Calculated properties

Calculations on Bi2 C4 Ni1 [#11] with r2SCAN+rVV10 yield a density of 7.56 g/cm³, an energy above competing phases of 71 meV/atom, a cohesive energy of 5.76 eV/atom and a states at Fermi level of 0.27 per eV per atom.

With PBE, we obtain for ZrBeC [P63/mmc] a volume of 10.4 Å³ per atom.